First-principles data

Calculations on V_O–H complex with a single H in a-InGaZnO4 (quenched at 270 K/ps) (site mean) with DD-PBE0 + transition-state theory with r²SCAN prefactors (remark: a learned potential made the glass; not checked against measurements; in r2SCAN it would probably ionise first at some sites) yield a log₁₀ Γ (Γ in s⁻¹), minimum-barrier H hop between metal sites, charge +1, T = 100 °C of -6.3, a log₁₀ Γ (Γ in s⁻¹), minimum-barrier H hop between metal sites, charge +1, T = 250 °C of -0.6 and a log₁₀ Γ (Γ in s⁻¹), minimum-barrier H hop between metal sites, charge +1, T = 400 °C of 2.5.